DFT results

At the r2SCAN+rVV10 with HSE06 band edges level, Fm-3m KBr(100) on I4/mmm Rb<sub>2</sub>CaH<sub>4</sub>(001) shows a valence offset (film less substrate) of -0.878 eV and a conduction offset (film less substrate) of 0.211 eV.